Calculated properties

Q: What does optB88-vdW//r2SCAN+rVV10 give for the reaction [C6H6N]* + HfCl4 → Cl* + [C6H6N]HfCl3 at a full inhibitor layer of aniline (bound by aniline → C6H6N* + ½ H2; 4.3 per nm²) on bare NiAl(110) surface (cell footprint 0.92 nm²) (remark: not checked against measurements; a lower path may exist; from a constrained structure, not a true saddle)?
A: The saddle-point energy relative to the isolated reactants is 1.55 eV and the activation barrier from the adsorbed state is 2.05 eV.

Task: estimate the r2SCAN+rVV10 result for the etch step (*O)SiF3 + CF2(g) → SiF3-CF2-*O (CF2 inserting into the Si-O back bond; once the site has reacted with 2 HF) on single-silanol-terminated (101) surface of α-cristobalite SiO2 with a hydroxyl density of 4.9 nm⁻² (computational cell spanning 1.63 nm² in the surface plane).
Answer: HOMO level of the slab before the etch step (E_vac = 0) -8.26 eV, position of the slab's lowest empty level prior to reaction, with the vacuum level set to zero -1.62 eV and Δμz per cell (TS − initial surface, z pointing out of the surface) -0.03 e Å

Task: estimate the transition-state theory with Eckart tunneling on PBE0-D3(BJ)//ωB97X-D3(BJ) (ωB97X-V for some structures) result for the gas-phase oxidative addition NiCl2 + NH3 → NiH(NH2)Cl2 (remark: the same calculation in ωB97M-V missed its lab check on rates; needs a change of spin, so may be far slower; may be far slower at low pressure; the pair may be trapped as a complex).
Answer: log10 of the singlet-channel high-pressure limiting rate coefficient in cm³ molecule⁻¹ s⁻¹ at 100 °C -42.4, log10 of the singlet-channel high-pressure limiting rate coefficient in cm³ molecule⁻¹ s⁻¹ at 200 °C -36.1, log10 of the singlet-channel high-pressure limiting rate coefficient in cm³ molecule⁻¹ s⁻¹ at 300 °C -32.0 and log10 of the singlet-channel high-pressure limiting rate coefficient in cm³ molecule⁻¹ s⁻¹ at 400 °C -29.0

Q: What does r²SCAN give for N on O's site in Cu2O [Pn-3m] (in its lowest form at each charge) (remark: not checked against measurements)?
A: The one third of the trace of the isotropic elastic dipole tensor, Tr(P)/3, in the -1 charge state with the Fermi energy at the valence-band edge (positive if the defect expands the lattice) is -1.4 eV.

Q: What does r2SCAN+rVV10 give for an N atom (bonded to C and Ta) of gaseous (tert-butylimido)tris(dimethylamido)tantalum (Ta(NtBu)(NMe2)3) (isolated gas-phase molecule)?
A: The bond length d(N-C) is 1.43 angstrom and the bond length d(N-Ta) is 1.78 angstrom.

Q: What does transition-state theory on r2SCAN+rVV10 give for the reaction SiMe3(NHSiMe3) → C6H18NSi2* + H* (by C-H scission; SiMe3(NHSiMe3) = hexamethyldisilazane) on clean (0001) surface of ruthenium (10 Pa gas pressure, 1.01 nm² cell) (remark: this method missed its lab check on sticking probabilities; with estimated vibrations)?
A: The Arrhenius activation energy Ea with the adsorbed state as initial state, T = 250 °C is 0.16 eV, the log10 A (s⁻¹), reaction from the adsorbed state, 250 °C is 10.6, the log k (base 10, k in s⁻¹) for the surface reaction from the adsorbed state at 250 °C is 9.1, the log10 of the reverse rate constant in s⁻¹ at 250 °C is 0.0 and the log10 of the reaction probability at 250 °C is 0.0.

Q: What does RPBE give for an individual molybdenum atom adsorbed on the (111) surface of iridium under an equibiaxial compressive strain of 3% (remark: the same calculation in r2SCAN+rVV10 missed its lab check on metal adatoms)?
A: The energy of adsorption from the free atom (negative for stable adsorption) is -4.185 eV.

Q: What does r2SCAN+rVV10 give for monoclinic P21/c HfO2 co-doped with Y (6.25%) and Ta (6.25%) on the cation sublattice (epitaxial constraint: polar phase (001), biaxial strain -2%, orientation of lowest energy for this phase, 1 SQS, Hf28Y2Ta2O64) (remark: not checked against measurements)?
A: The shortest pseudocubic lattice parameter is 4.929 angstrom, the second-longest pseudocubic lattice parameter is 5.134 angstrom and the pseudocubic long-axis length is 5.339 angstrom.

Q: What does r2SCAN+rVV10 give for tetragonal (P42/nmc) ZrO2 with In on 6.25% of the cation sites and compensating vacancies on 1.56% of the O sites (stress-free, one quasi-random Zr30In2O63 cell) (remark: this method missed its lab check)?
A: The orientationally averaged static dielectric constant, clamped cell is 46.3, the lowest principal static κ at fixed strain is 19.3, the intermediate principal component of the static permittivity tensor (clamped) is 58.3 and the highest principal static relative permittivity at constant strain is 61.4.

Task: estimate the r2SCAN+rVV10 result for the reaction F* + H* → HF(g) (recombinative desorption) at two bonded surface atoms (Si-F and Si-H) on Si(110) with H termination away from the reaction site (cell cross-section 1.25 nm² parallel to the surface) (remark: this method missed its lab check on barriers).
Answer: activation barrier 3.09 eV, activation energy of the reverse reaction starting from the adsorbed products 0.07 eV and Ea,overall incl. desorption (largest energy increase from any state to a later one) 3.31 eV

Q: What does rev-vdW-DF2 give for the reaction Cu(cyclo[CH2CH2CHCHCH2CHCHCH])(hfac)* → Cu(hfac)* + cyclo[CH2CH2CHCHCH2CHCHCH]* on Cu(111) (hfac: hexafluoroacetylacetonate) (remark: this method missed its lab check; no saddle, as the path falls straight to the products; the top lies below the separated reactants or products)?
A: The barrier along the proposed path, relative to the adsorbed reactant is 0.03 eV.

Q: What does HSE06 on r2SCAN geometries give for an O atom (bonded to 2 In and 1 Ga; 2.91 Å from the defect) at interstitial H (charge -1; as H on metal; nearest metals Zn at 1.8 Å, In at 1.9 Å, In at 2.8 Å, Zn at 3.1 Å and Ga at 3.3 Å) in amorphous In-Ga-Zn-O (In:Ga:Zn = 3:1:2) (remark: such values missed their lab check; a learned potential made the glass; usually not the lowest form at this charge)?
A: The C_Q(¹⁷O) is 5.63 MHz.

Task: estimate the r2SCAN-D4//ωB97X-D3(BJ) result for the gas-phase dissociation ZnMe(GeH3) → Zn(GeH3) + CH3 (remark: not checked against measurements).
Answer: bond dissociation energy (BDE) at 0 K 2.79 eV

Q: What does transition-state theory on r2SCAN+rVV10 give for the reaction B-O + H2O → B-OH + H-O of one molecule with one B-O bond in Si30B8O72 model of borosilicate glass with four B for every 15 Si (attack on B with 3 O ligands, at one bond of length 1.37 Å selected for a low TS, leaving O attached to 1 B and 1 Si at 124° relative to the bond) (remark: not checked against measurements; the glass is a bond-switching model; no tunnelling or back reaction)?
A: The log10(A/s⁻¹) at 25 °C (ZPE term included in A) is 14.8, the log10(k/s⁻¹) at 400 °C, with the molecule already next to the bond is 7.6, the log10(r/s⁻¹) for the per-bond rate r at 400 °C and an equilibrium gas pressure of 1 bar is 3.0, the log10(A/s⁻¹) at 400 °C (ZPE term included in A) is 13.8, the log10(k/s⁻¹) at 900 °C, with the molecule already next to the bond is 9.9 and the log10(r/s⁻¹) for the per-bond rate r at 900 °C and an equilibrium gas pressure of 1 bar is 3.9.

Q: What does harmonic transition-state theory on rev-vdW-DF2 give for CH3CH2CH3* dissociation into CH3CH2CH2* and H* on the Si-terminated C49-TiSi2(021) surface (a < c < b) (remark: this method missed its lab check on barriers)?
A: The log10(kf/s⁻¹) at 200 °C is -2.8, the log10(kf/s⁻¹) at 300 °C is -0.2, the log10(kf/s⁻¹) at 400 °C is 1.6, the log10 of the site-normalized backward rate constant in s⁻¹ at unit coverages, 300 °C is -4.1 and the log10 of the reaction probability per gas-surface collision at 300 °C is -12.9.

Q: What does GGA-PBEsol give for magnesium at the Σ9 (221)[1-10] symmetric tilt grain boundary in bcc molybdenum (1 solute atom per 0.89 nm²) (remark: only its sign in r2SCAN was checked against measurements)?
A: The Δ(2γ_int) per solute atom in the Rice-Wang model, solute at its most stable site on either fracture surface (negative = embrittling) is -1.32 eV.